ωB97M-V/SMD//B3LYP-D4 with no outer waters gives the [Cu(C6H5O3)(H2O)] species in an aqueous medium (distorted T-shaped, singlet, ligand bound by 1 carbonyl O and 1 phenolic O; ligand, in any protonation state: maltolate) a Wiberg bond order from Cu to the ligand's phenolic O of 0.23, a Wiberg bond order from Cu to the ligand's carbonyl O of 0.07 and a Wiberg bond index (WBI) of the Cu–water bond of 0.18.